- amorphous SiO2, one CO2 molecule, at one cell's lowest site, centred 3.04 Å from the nearest atom of the undisturbed glass, closest contact O to O 3.04 Å: r2SCAN on r2SCAN+rVV10 geometries (remark: not checked against measurements; a learned potential made the glass) incorporation energy relative to the isolated gas species (negative if bound) -0.27 eV
- C-type Y2O3, N_O defect, minimum-energy configuration at every charge state: HSE06 hybrid DFT (remark: not checked against measurements) relaxation volume ΔV_rel of the 0 charge state 2.9 Å^3
- antipolar o-ZrO2 (201) film (Pbca, freestanding, 5 cation layers thick), Miller indices referred to a 10.1 × 5.3 × 5.1 Å cell, clean surface: r2SCAN+rVV10 (remark: not checked against measurements; it may have no barrier to the lower form; only metastable) bond length averaged over cation layer 1 counting inward from the surface with the higher vacuum level E_vac 2.087 Å, bond length averaged over cation layer 2 counting inward from the surface with the higher vacuum level E_vac 2.143 Å, bond length averaged over cation layer 3 counting inward from the surface with the higher vacuum level E_vac 2.167 Å, bond length averaged over cation layer 4 counting inward from the surface with the higher vacuum level E_vac 2.152 Å, bond length averaged over cation layer 5 counting inward from the surface with the higher vacuum level E_vac 2.068 Å
- wurtzite AlN with Ca on 16.7% of the cation sites and Hf on 16.7% of the cation sites, (0001) film at +3% biaxial strain, one quasi-random Al32Ca8Hf8N48 cell: r2SCAN meta-GGA (remark: not checked against measurements) unit-cell parameter a 3.402 Å, lattice parameter c 4.990 Å
- amorphous InGaZnO4 of low density (4.75 g/cm³), O atom (bonded to 1 In, 1 Ga and 1 Zn; to 2 In and 1 Ga without the defect; 3.34 Å from the defect) at an O vacancy (charge 0; the missing O was bonded to 3 In and 1 Ga; nearest metals In at 1.6 Å, In at 2.2 Å, In at 2.5 Å, Ga at 2.6 Å and Zn at 3.4 Å): r2SCAN meta-GGA (remark: such values missed their lab check; a learned potential made the glass) ¹⁷O quadrupolar coupling constant C_Q 4.42 MHz, quadrupole asymmetry parameter η 0.85
- 3C-SiC (space group F-43m), carbon-vacancy-assisted migration of carbon-site nitrogen, path: the lowest for long-range travel, charge +2: DFT (PBEsol) (remark: a rival form or path lies close; the pair may not be bound; not checked against measurements) ΔP_min, lowest principal value of the transition-state elastic dipole tensor less the orientational average of the ground-state one (P > 0 for expansion) -11.4 eV, intermediate principal component of the activation elastic dipole, saddle point minus orientation-averaged ground state (positive if it expands the crystal) -5.5 eV, maximum eigenvalue of the elastic dipole difference P_saddle − ⟨P_gs⟩, with ⟨ ⟩ the average over orientations (positive = expansive) 23.5 eV
- ZrO2 (polar orthorhombic, No. 29) doped with La and W on 6.25% and 3.12% of the cation sites respectively, unstressed, disorder represented by a single Zr29La2WO64 quasirandom cell: r2SCAN+rVV10 ρ 6.194 g/cc, effective frequency of the polar lattice vibrations 287 1/cm
- body-centered cubic Ta, (v_Ta–Mg_Ta) defect complex, lowest-energy state along the hop path: DFT (PBEsol) (remark: a rival form or path lies close; this method missed its lab check) P_min, lowest principal value of the elastic dipole tensor P_ij (P > 0 for expansion) -9.4 eV, middle principal value of the elastic dipole tensor P_ij (positive = expands the crystal) -7.0 eV, maximum eigenvalue of the elastic dipole tensor P_ij (positive = expansive) -7.0 eV
- TiN (space group Fm-3m), Pd_N defect, rich limits from the elemental reference phases or the onset of spontaneous vacancy formation, neglecting secondary compound phases: optB86b-vdW on r2SCAN geometries (remark: not checked against measurements) defect formation energy of dissolved Pd, Ti-rich chemical potentials, bulk Pd reference 3.85 eV, defect formation energy of dissolved Pd, N-rich chemical potentials, bulk Pd reference 6.36 eV
- gaseous GeMe(OH), name: hydroxo(methyl)germanium: binary-encounter-Bethe (BEB) theory on Hartree-Fock orbitals with an ωB97M-V threshold (remark: not checked against measurements) peak electron-impact TICS 8.24 Å², electron energy at which the ionization cross section peaks 71 eV
- amorphous gallium zinc oxide with an atomic Ga:Zn ratio of 1:5, O atom (bonded to 1 Ga and 3 Zn at 1.88 to 2.28 Å), sample 1, generated by quenching, no defect introduced: HSE06 on r2SCAN geometries (remark: such values missed their lab check; a learned potential made the glass) ¹⁷O quadrupolar coupling constant C_Q 3.52 MHz
- the gas-phase dissociative electron attachment e⁻ + Zn(OH)(acac) → Zn(acac) + OH⁻, acac: acetylacetonato: PBE0-D3(BJ)//ωB97X-D3(BJ) (remark: not checked against measurements) reaction threshold energy from thermochemistry at 0 K 2.48 eV
- removal of one chlorine atom from an isolated CCl2I molecule to leave CClI: PBE0-D3(BJ)//ωB97X-D3(BJ) (remark: not checked against measurements) BDE at 0 K 3.22 eV
- ZrO2, tetragonal, S.G. P42/nmc, cation sites 6.25% La and 6.25% Ta, unstressed, disorder represented by a single Zr28La2Ta2O64 quasirandom cell: r2SCAN meta-GGA (remark: not checked against measurements) calculated bandgap (counting any defect levels) 4.40 eV
- gaseous Co(OH)⁺, quartet, cation of: hydroxocobalt: ωB97X-D3(BJ) Hirshfeld atomic charge of Co 1.03 e, OH group charge (Hirshfeld) -0.03 e, Hirshfeld atomic spin population of cobalt 2.65, OH ligand Hirshfeld spin population 0.36
- hydroxylated MgO(111), with 13.1 bridging OH per nm², after replacing 3.3 OH per nm² by Cl, 0.92 nm² cell: HSE06//r2SCAN+rVV10 vacuum level offset between the modified and unmodified surfaces (modified minus unmodified), referenced to the bulk-like region of the slab 2.33 eV